DFT results

Task: estimate the r²SCAN result for Cd2OTe [I-42d] (at 300 K).
Answer: lattice thermal conductivity κ_L in the a direction 2.4 W/m·K, lattice thermal conductivity along [010] 2.4 W/m·K and c-axis phonon thermal conductivity k_ph 2.3 W/m·K